DFT results

Task: estimate the mBJ result for chalcopyrite GaCuS2.
Answer: calculated band gap 1.66 eV
In experiments on it, the band gap is 2.4 eV (chalcopyrite, direct).

Task: estimate the HSE06 hybrid DFT result for half-Heusler InLiSi.
Answer: calculated band gap 0.53 eV

Q: What does DFT (PBEsol) give for half-Heusler NiLuSb in F-43m?
A: The calculated band gap is 0.19 eV.

Q: What does HSE06 hybrid DFT give for ordered Sn0.25Si0.75 in P-4m2?
A: The calculated band gap is 0.78 eV.

Q: What does DFT (PBE) give for α-AlF3 (at the lattice parameters of GaF3)?
A: The calculated band gap is 6.97 eV.
As measured, unstrained AlF3 (R-3c) has a band gap of 11.0 eV (approximate value).

Task: estimate the HSE06@PBE result for HgNa2O2 in I4/mmm (under biaxial strain of -1.5% in the (001) plane).
Answer: calculated band gap 3.07 eV

Task: estimate the PBE+D4 result for B1 CaS ([001] axis strained uniaxially by +2%).
Answer: calculated band gap 2.34 eV
In experiments on unstrained CaS (Fm-3m), the band gap is 4.4 eV.

Q: What does DFT-LDA give for YKO2 in R-3m (at the lattice parameters of KLaO2)?
A: The calculated band gap is 3.37 eV.

Task: estimate the HSE06@PBE result for frankdicksonite (BaF2).
Answer: calculated band gap 8.96 eV
Experimentally, it has a band gap of 10.59 eV (fluorite, low temperature).

Q: What does r2SCAN0 give for wurtzite MgS in P63mc?
A: The calculated band gap is 5.64 eV.

Task: estimate the PBE0 result for delafossite CuYO2 in R-3m.
Answer: calculated band gap 4.64 eV
In experiments on CuYO2 (phase not stated), the optical gap is 3.5 eV.

Q: What does DFT (PBEsol) give for delta-Ni2Al3 (at p = 6 GPa)?
A: The calculated band gap is 0.00 eV.

Q: What does LAK give for Al2PN in P-4m2?
A: The calculated band gap is 0.00 eV.

Q: What does PBE+D3(BJ) give for CdSrSi in P-6m2?
A: The calculated band gap is 0.00 eV.

Task: estimate the DFT (PBEsol) result for cubic BAs in F-43m (+1.2% uniaxial strain along [111]).
Answer: calculated band gap 1.04 eV
As measured, unstrained BAs (zincblende, F-43m) has a band gap of 1.82 eV.

Task: estimate the WC result for ordered Mg0.5Hg0.5Se in P-4m2.
Answer: calculated band gap 0.53 eV